Computed values

Task: estimate the rev-vdW-DF2 result for the sublimation Al2(C6H11O)2Cl4(s) → Al2(C6H11O)2Cl4(g) (C6H11O has SMILES [O-]C1CCCCC1) (molecular crystal, space group P-1, 1 formula unit per primitive cell) (remark: this method missed its lab check on differences between like compounds).
Answer: change in zero-point vibrational energy (ZPVE) upon sublimation -2.1 kJ mol⁻¹

Q: What does TASK on r2SCAN geometries give for Sb-substituted InGaZnO4 (R3m, 25% of the In sublattice, 3.1×10²¹ cm⁻³) (crystal with Ga and Zn in separate layers, periodic array of neutral dopants, at the undoped r2SCAN lattice, no spin-orbit coupling) (remark: not checked against measurements)?
A: The calculated mean height above the valence band edge of the impurity band in the forbidden gap is 1.73 eV, the calculated E_min − E_VBM for the impurity band in the gap is 1.00 eV, the calculated upper edge of the in-gap impurity band relative to the VBM is 1.98 eV, the degree of filling of the impurity band in the forbidden gap is 100 %, the percentage antimony character of the dopant-induced band in the gap is 33 % and the total projected weight of the in-gap impurity states on Sb's neighbors is 57 %.

Task: estimate the RPBE//rev-vdW-DF2 result for CO on Pt(111) (remark: the same calculation in rev-vdW-DF2 missed its lab check on binding energies).
Answer: Gibbs free energy change on adsorption (harmonic) at 200 °C and 10 Pa -0.23 eV, Gibbs free energy change on adsorption (harmonic) at 300 °C and 10 Pa 0.01 eV and Gibbs free energy change on adsorption (harmonic) at 400 °C and 10 Pa 0.25 eV

Task: estimate the scalar-relativistic r2SCAN result for an isolated neutral Ni–Br atom pair (lowest electronic state found, spin-unrestricted).
Answer: expectation value of the S² operator with the atoms 0.25 Å apart 0.75, expectation value of the S² operator with the atoms 0.3 Å apart 0.75, expectation value of the S² operator with the atoms 0.35 Å apart 0.75, expectation value of the S² operator with the atoms 0.4 Å apart 0.75, expectation value of the S² operator with the atoms 0.45 Å apart 8.75 and expectation value of the S² operator with the atoms 0.5 Å apart 0.76

Task: estimate the HSE06-D3(BJ)//r2SCAN+rVV10 with a ωB97M-V cluster correction result for the reaction N-H* + AlMe2(OiPr) → N-AlMe2* + iPrOH (first ligand exchange) on (0001) face of β-Si3N4 bearing 6.0 NH2 and 6.0 NH per 100 Å² (1.50 nm² cell) (remark: r2SCAN+rVV10 missed its lab check on barriers).
Answer: forward barrier from the adsorbed state 1.18 eV, relative energy of the TS (separated reactants = 0) -0.68 eV, E(TS) − E(adsorbed products) 0.42 eV and maximum rise in energy from any state to a later one on the full reaction and desorption profile 1.98 eV

Q: What does r2SCAN meta-GGA give for the Σ25 (710)[001] symmetric tilt grain boundary in diamond-cubic Si (remark: not checked against measurements)?
A: The Griffith work of fracture to the crystal's plain, relaxed surfaces is 2.36 J/m2 and the bulk work of separation W_sep for the same planes as the GB is 3.11 J/m2.

Task: estimate the r2SCAN meta-GGA result for O_i diffusion in Mo (space group Im-3m) (at the highest saddle for diffusion in three dimensions, O next to 4 Mo) (remark: rough, from a coarse k-mesh).
Answer: relaxation volume ΔV_rel 9.6 Å^3

Task: estimate the ωB97M-V//ωB97X-D3(BJ) result for the gas-phase protolysis Pt(MeCp)(CH3)3 + N2H4 → Pt(NH2NH)(MeCp)(CH3)2 + CH4.
Answer: Eckart tunnelling correction κ for the highest-energy TS at 100 °C 9.4, Eckart tunnelling correction κ for the highest-energy TS at 200 °C 3.2, Eckart tunnelling correction κ for the highest-energy TS at 300 °C 2.1 and Eckart tunnelling correction κ for the highest-energy TS at 400 °C 1.7